First-principles data

[r2SCAN] carbon (C) (Fd-3m, #227), tungsten interstitial migration, path: the lowest for long-range travel, charge 0 (remark: a rival form or path lies close; it may have changed its form; this method missed its lab check): migration barrier at -2% biaxial strain in the (001) plane in the most favourable orientation = 4.302 eV